Calculated properties

r2SCAN, quasi-harmonic to first order gives RaSr$_2$MgSi$_2$O$_8$ [No. 164] an average linear CTE at 300 K (r2SCAN) of 12.4 ×10⁻⁶ K⁻¹, a mean linear CTE (300–1000 K, r2SCAN) of 13.7 ×10⁻⁶ K⁻¹, a mode-averaged Grüneisen parameter at 300 K calculated with the r²SCAN functional of 1.73 and a r2SCAN thermal pressure coefficient at 300 K of 3.94 MPa/K.